{"formula": "bare Si(111), with adatoms and rest atoms (2×2)", "case": "O atom (in ClMoO2; bonded to Mo, and to Si of the surface; one of 2 alike) of reacted MoO2Cl2 (split into ClMoO2 (on Si) and Cl (on Si)), coverage 0.65 per nm²", "xc": "PBEsol ΔSCF on r²SCAN+rVV10 geometries", "remark": "not checked against measurements; the real surface's full reconstruction is left out; other products may be lower; less sure, as electrons probably drifted into a level that the hole pulls down", "O 1s binding energy minus that of O bonded to Mo in gaseous MoO₂Cl₂ [eV]": -2.71}
{"formula": "HfO₄Zr", "sg": "Pc, monoclinic", "case": "N–Sr complex (N(O)–Sr(Hf)), polar orthorhombic phase, alternating Hf and Zr (001) planes, +1 charge state, 3-fold coordinated O site, C1 symmetry", "xc": "PBEsol at r²SCAN's lattice", "mean N–O distance (defect N to 2 O neighbours) [Å]": 1.458}
{"formula": "2-QL In₂S₃ film (α-In₂Se₃ prototype) with AcBbA–BcCaB stacking and a tetrahedral–tetrahedral interface", "case": "at 1 GPa vertical pressure, sites listed from the bottom up, capitals for anions", "xc": "r²SCAN+rVV10", "remark": "not checked against measurements; a layer's own planes slip at some shifts, so it may keep its form only by symmetry", "top of the valence band at 0.29 of the distance from Γ to M referred to the vacuum level above [eV]": -7.400, "VBM weight on layer 1 from the bottom [%]": 100, "VBM weight on layer 2 from the bottom [%]": 0.00, "conduction band edge at Γ with respect to the vacuum level above the slab [eV]": -6.012, "contribution of layer 1 from the bottom to the conduction band minimum [%]": 46, "contribution of layer 2 from the bottom to the conduction band minimum [%]": 54}
{"formula": "rock-salt MgO with 1 Zr for Mg and 1 Mg vacancy in 16 formula units", "case": "lowest arrangement found, stress-free, space group I4/mmm, pseudocubic axes a ≤ b ≤ c", "xc": "DFT-LDA", "remark": "the same calculation in PBEsol on the r2SCAN+rVV10 structure missed its lab check", "high-frequency dielectric constant along a": 3.30, "b-axis optical permittivity": 3.30, "high-frequency dielectric constant along c": 3.29}
{"formula": "amorphous HfO₂ with a surface OH concentration of 6.7 per nm²", "case": "reaction O-H* + O-HfCl3* → (O)2HfCl2* + HCl (later ligand exchange; following O-H* + HfCl4 → O-HfCl3* + HCl; the grafted Hf is bonded to one O and one OH of the surface), 1.19 nm² surface cell", "xc": "ωB97M-V//r²SCAN+rVV10", "remark": "r2SCAN+rVV10 missed its lab check on barriers; a higher saddle may lie on the way; may be largely strain; one patch of a glass that a learned potential made", "activation barrier [eV]": 1.09, "Ea,rev (from adsorbed products) [eV]": 0.29, "max(Ej − Ei) over all states i and later states j of the reaction path, including the desorbed state [eV]": 1.19}
{"formula": "w-AlN", "case": "Fe at the Al position (Fe(Al)), charge 0, spin 5/2, about C3v symmetry, nucleus: N with 3 Al at 1.88 Å and 1 Fe at 1.97 Å, 1.97 Å from the atom with the most spin", "xc": "HSE", "net p-electron spin within the atom's projector augmented-wave sphere [electrons]": 0.104}
{"formula": "monoclinic O₂Zr", "sg": "P2₁/c, monoclinic", "case": "Ga–vacancy complex (Ga(Zr)–V(O)), charge +2, spin 1/2, on the O site with 3 Zr at a mean 2.09 Å, about C1 symmetry, nucleus: Zr with 7 O at 2.04 to 2.28 Å, 4.7 Å from the atom with the most spin", "xc": "PBEsol on HSE06 geometries", "⁹¹Zr nuclear quadrupole coupling constant (NQCC) [MHz]": -29.8, "atomic spin population (Voronoi partitioning) [electrons]": 0.003}
{"formula": "decomposition of surface-bound RuCl₂(CO)₃ to surface-bound RuCl(CO)₃ and Cl on Ru(0001) with 7.9 coadsorbed CO per nm²", "case": "surface cell area 1.02 nm²", "xc": "harmonic transition-state theory on rev-vdW-DF2", "remark": "this method missed its lab check on clean surfaces' barriers; may be too fast, as any rise to the separated fragments isn't counted", "decadic logarithm of the forward rate coefficient in s⁻¹ at 200 °C": 10.0, "decadic logarithm of the forward rate coefficient in s⁻¹ at 300 °C": 10.4, "decadic logarithm of the forward rate coefficient in s⁻¹ at 400 °C": 10.7, "log10 of the reactive sticking probability at 300 °C, assuming no blocking by the layer": 0.0}
{"formula": "Al(N(CH₃)₂)Br₂ adsorbate on the Al-terminated ZrAl₃(110) surface (D0₂₃ structure)", "xc": "optB88-vdW//rev-vdW-DF2", "remark": "the same calculation in rev-vdW-DF2 missed its lab check", "adsorption energy ΔE_ads (exothermic negative) [eV]": -2.77, "E_form (ref. Al(s), HBr(g), CH₄(g), NH₃(g), H₂(g)) [eV]": -3.58}
{"formula": "gas-phase dissociative ionization e⁻ + Hf(iPr)(NMe2)3 → Hf(NMe2)3 + iPr⁺ + 2 e⁻", "xc": "ωB97M-V//ωB97X-D3(BJ)", "remark": "not checked against measurements", "thermochemical threshold at 0 K [eV]": 10.36}
{"formula": "orthorhombic HfO₂ (Pca21, No. 29) with 6.25% of its cations replaced by Y, one (001) cation plane being filled before the adjacent one is started, and 1.56% of its O sites left vacant to balance the charge", "case": "stress-free Hf₃₀Y₂O₆₃ supercell, uniform polarization switching with interchange of the polar and nonpolar layers", "xc": "r²SCAN+rVV10", "remark": "another path to the same state is lower", "volume per cation at the transition state [Å3]": 35.53, "computed electronic band gap (at the transition state) [eV]": 4.06}
{"formula": "oxygen vacancy with incorporated sulfur near the interface between amorphous SiO₂ and the amorphous InGaZnO₄ beneath it", "case": "a-SiO₂ side of interface 1, d = 0.3 Å", "xc": "HSE", "remark": "one site in one model; a metastable level; this method missed its lab check", "+1/0 CTL referenced to the VBM of amorphous InGaZnO₄ [eV]": 0.94}
{"formula": "single interstitial Pd atom in a-HfO₂", "case": "charge state 0, averaged over cells", "xc": "r²SCAN+rVV10 on r²SCAN geometries", "remark": "not checked against measurements; a learned potential made the glass; may be too low, as a lower state was found", "migration energy barrier to a distance of 10 Å, referenced to the lowest site [eV]": 2.46}
{"formula": "GaAl7N8", "sg": "Cm", "case": "Er on Al's site, an ordered alloy, on the 2a site with 4 N neighbours at a mean 1.90 Å", "xc": "r²SCAN with HSE06 band edges + a polaron self-interaction correction", "remark": "such peaks were too low in GaN", "Eem (radiative e⁻ capture, initial charge +1) [eV]": 4.23}
{"formula": "P on Hf's site in amorphous Hf41Si11N48", "case": "mean over sites", "xc": "RPBE on r²SCAN geometries", "remark": "not checked against measurements; a learned potential made the glass", "E_f of the substitutional defect relative to bulk P and bulk Hf [eV]": 2.70}
{"formula": "tetragonal NTi₂", "sg": "P4₂/mnm, tetragonal", "case": "interstitial B (Bᵢ) diffusion, fastest direction: [001], at 1 bar B₂H₆ and 1 bar H₂, dilute limit, compound formation neglected", "xc": "RPBE + harmonic transition-state theory on rescaled r²SCAN geometries and vibrations", "remark": "not checked against measurements; one saddle of the network is mostly a move of host atoms, with an assumed prefactor", "log10 permeability in atoms/(m·s) at 100 °C": 12.8}
{"formula": "orthorhombic (Pca2_1) Hf₀.₅Zr₀.₅O₂(001) ferroelectric capacitor with O-terminated IrO₂(100) electrodes at zero bias", "case": "8 cation planes thick, ordered alloy, rutile IrO2 strained to fit the film, abrupt single-domain model, polarization counted from cubic fluorite, with 1 O added for each outermost cation at its top interface, polarized toward the top interface", "xc": "r²SCAN+rVV10", "remark": "the same calculation in HSE06 missed its lab check; carriers spilled into the film in r2SCAN+rVV10, so barriers and fields reflect a pinned band edge, not the interface", "EC − EF at the interface that the polarisation points away from [eV]": 3.74, "conduction-band offset from the electrode Fermi level (P toward the interface) [eV]": 5.09, "Φp (P pointing away from the interface) [eV]": 0.92, "p-type Schottky barrier with polarisation pointing towards the interface [eV]": -0.43}
{"formula": "amorphous GeSe", "case": "reaction Ge-Ge + CH3OH → Ge-OCH3 + H-Ge of one molecule with one Ge-Ge bond, at one 2.52 Å bond picked for a low transition state and for a low product, with the attacked Ge bonded to 3 Se and 1 Ge, and the leaving Ge to 2 Se and 2 Ge at angles of 96°, 102° and 140° to the bond", "xc": "r²SCAN on r²SCAN+rVV10 geometries", "remark": "barely checked against measurements; a learned potential made the glass; other bonds change too; probably about 0.2 eV too low, to judge by coupled cluster on molecules; a higher saddle may lie on the way", "ΔE‡ (relative to the separated gas molecule and glass) [eV]": 1.63, "E_act with respect to the molecule's most favorable state next to the bond [eV]": 1.26}
{"formula": "Re_5 cluster on the clean W-terminated WC(0001) surface", "case": "lowest-energy non-flat-lying structure", "xc": "r²SCAN+rVV10", "shortest Re-Re internuclear distance in the cluster [Å]": 2.40, "shortest distance to a surface W atom [Å]": 2.52, "net Bader charge of the cluster [e]": -1.13, "net spin magnetisation of the cluster by Hirshfeld partitioning [μB]": 1.0, "adhesion energy from a single-point free-cluster reference at the supported geometry (positive if bound) [eV]": 16.76}
{"formula": "gas-phase proton-transfer reaction WCl₆ + CH₃SH → W(CH₃S)Cl₅ + HCl", "xc": "ωB97M-V//ωB97X-D3(BJ) (ωB97X-V for some structures)", "remark": "this method missed its lab check on activation energies", "enthalpy of the singlet transition state relative to the separated reactants at 298 K [kJ/mol]": 80.5}
{"formula": "outward F transport at the C49-TiSi₂(021) surface terminated by Si", "case": "axes a < c < b, 1.2 F atoms/nm², from its most stable site 2.37 to 4.73 Å deep to that up to 2.37 Å deep", "xc": "BEEF-vdW + harmonic transition-state theory on rescaled rev-vdW-DF2 geometries and vibrations", "remark": "not checked against measurements; the real surface would probably be partly covered by its own adatoms; metastable, as a structure with a displaced host atom lies lower; a lower route may have been missed; almost no barrier, so only a formal rate", "lg(k/s⁻¹) at 200 °C": 12.8, "lg(k/s⁻¹) at 300 °C": 12.8, "lg(k/s⁻¹) at 400 °C": 12.9}
{"formula": "amorphous mixed oxide of indium, gallium and zinc in the atomic proportions 3:1:2", "case": "O atom (bonded to 1 In and 2 Ga; 3.04 Å from the defect) at two interstitial H from a split H2 (charge 0; as one H on metal and a hydroxyl; the metals nearest to either H are Zn at 1.6 Å, Zn at 1.9 Å, Ga at 2.3 Å, Zn at 2.5 Å and In at 2.7 Å)", "xc": "r²SCAN", "remark": "not checked against measurements; a learned potential made the glass; includes a lasting rearrangement of the glass; with the core hole its sign may differ", "initial-state O 1s core-level binding energy shift relative to the O average in the defect-free film [eV]": 0.28, "ΔEB(O 1s, initial state) with respect to the same site in the defect-free cell [eV]": 0.17}
{"formula": "amorphous mixed oxide of indium, gallium and zinc in the atomic proportions 1:1:2", "case": "O atom (bonded to 2 In and 1 Ga; 3.40 Å from the defect) at an O vacancy holding two H (charge 0; as two H on metals; the missing O was bonded to 1 Ga and 2 Zn; nearest metals Ga at 1.9 Å, Zn at 1.9 Å, Zn at 2.1 Å, Zn at 3.1 Å and Ga at 3.3 Å)", "xc": "HSE06 on r²SCAN geometries", "remark": "such values missed their lab check; a learned potential made the glass", "NQCC C_Q for ¹⁷O [MHz]": 5.45}
{"formula": "reaction Ru(CO)4* → Ru(CO)3* + CO* on Ru/Si-terminated CsCl-type RuSi(110) precovered with 4.1 CO per nm²", "case": "surface cell area 0.97 nm²", "xc": "rev-vdW-DF2", "remark": "this method missed its lab check on clean surfaces' barriers; the barrier may be too high, as the path starts above the reactants' lowest state; the saddle has no imaginary mode on a rigid slab", "transition-state level on the energy profile, with the gas-phase reactant as zero [eV]": -2.82}